DFT results

| Crystal | Case | Functional | Remark | εxx^∞ (x ⊥ c) | High-frequency relative permittivity ε∞ along c |
|---|---|---|---|---|---|
| wurtzite-type Ga0.75Sc0.25N with boron substituted on 16.7% of the cation sites | unstressed, disorder represented by a single Ga28Sc12B8N48 quasirandom cell | LDA | the same calculation in r2SCAN+rVV10 missed its lab check | 6.30 | 6.47 |
| wurtzite GaN with Ca on 25% of the cation sites and Hf on 25% of the cation sites | stress-free, one quasi-random Ga24Ca12Hf12N48 cell | PBEsol | the same calculation in r2SCAN+rVV10 missed its lab check | 6.30 | 6.50 |
| wz-AlN:Zn,Ge with 12.5% Zn and 12.5% Ge as percentages of all cation sites | unstressed, disorder represented by a single Al36Zn6Ge6N48 quasirandom cell | PBEsol | the same calculation in r2SCAN+rVV10 missed its lab check | 4.97 | 5.23 |
| wurtzite AlN with Lu on 16.7% of the cation sites | (0001) film at +3% biaxial strain, one quasi-random Al40Lu8N48 cell | PBEsol | the same calculation in r2SCAN+rVV10 missed its lab check | 5.10 | 5.35 |
| wurtzite Zn0.67Mg0.33O with Al on 4.17% of the cation sites and compensating vacancies on 2.08% of the cation sites | stress-free, one quasi-random Zn29Mg16Al2O48 cell | r2SCAN | the same calculation in r2SCAN+rVV10 missed its lab check | 3.53 | 3.59 |
| wurtzite-type Al0.67Sc0.33N doped with silicon on 2.08% of the cation sites and carbon on 2.08% of the anion sites | unstressed, disorder represented by a single Al31Sc16SiCN47 quasirandom cell | r2SCAN | the same calculation in r2SCAN+rVV10 missed its lab check | 5.02 | 5.27 |
| wz-GaN:Mg,Ta with 4.17% Mg and 2.08% Ta as percentages of all cation sites | unstressed, disorder represented by a single Ga45Mg2TaN48 quasirandom cell | PBEsol | the same calculation in r2SCAN+rVV10 missed its lab check | 5.90 | 6.11 |
| wz-AlN:Li,Ta with 12.5% Li and 12.5% Ta as percentages of all cation sites | unstressed, disorder represented by a single Al36Li6Ta6N48 quasirandom cell | HSE06 | the same calculation in r2SCAN+rVV10 missed its lab check | 4.80 | 5.19 |
| wz-AlN:B,Y with 16.7% B and 16.7% Y as percentages of all cation sites | unstressed, disorder represented by a single Al32B8Y8N48 quasirandom cell | HSE06 | the same calculation in r2SCAN+rVV10 missed its lab check | 4.71 | 4.79 |
| Si-doped wurtzite Al0.67Sc0.33N with Si on 12.5% of cation sites and charge-compensating vacancies on 4.17% of cation sites | unstressed, disorder represented by a single Al24Sc16Si6N48 quasirandom cell | HSE06 | the same calculation in r2SCAN+rVV10 missed its lab check | 4.75 | 4.92 |
| wurtzite Al0.75Sc0.25N with C on 4.17% of the anion sites and O on 4.17% of the anion sites | stress-free, one quasi-random Al36Sc12C2N44O2 cell | PBEsol | the same calculation in r2SCAN+rVV10 missed its lab check | 5.26 | 5.72 |
| wz-GaN:Be,Sn with 16.7% Be and 16.7% Sn as percentages of all cation sites | unstressed, disorder represented by a single Ga32Be8Sn8N48 quasirandom cell | HSE06 | the same calculation in r2SCAN+rVV10 missed its lab check | 5.34 | 5.52 |